| Compound | Symmetry | System | Theory | Median free path (heat carriers) [nm] | Median speed (heat carriers) [km/s] | Median lifetime (heat carriers) [ps] |
|---|---|---|---|---|---|---|
| CmHCl2 | R3m | at 600 K | r2SCAN+rVV10 | 20 | 2.4 | 6.5 |
| NiGa2Se4 | P-3m1 | at 600 K | r2SCAN+rVV10 | 22 | 2.1 | 9.9 |
| CaNiCoF6 | P4_2nm | at 300 K | r2SCAN+U | 9.2 | 2.7 | 2.8 |
| Sr2ZnBiN | P2_1/m | at 600 K | r2SCAN+rVV10 | 17 | 2.0 | 7.2 |
| Cs2Ag2ThSe4 | C2/m | at 300 K | r2SCAN+rVV10 | 19 | 1.5 | 13 |
| Mg2OSe | Pmmn | at 300 K | r²SCAN | 16 | 3.3 | 5.4 |
| Ba2Si3O8 | P2_1/c | at 600 K | r²SCAN | 2.2 | 2.3 | 1.4 |
| LaY3O6 | Ia-3 | at 300 K | r²SCAN | 87 | 2.9 | 26 |
| Co | Fm-3m | at 300 K | r²SCAN | 31 | 2.7 | 8.6 |
| YB12 | Fm-3m | at 300 K | r²SCAN | 45 | 6.5 | 9.0 |
| Ni2WSe4 | I-42m | at 600 K | r2SCAN+rVV10 | 15 | 1.6 | 8.0 |
| La2CrSbO7 | Imma | at 300 K | r2SCAN+U | 32 | 3.2 | 8.9 |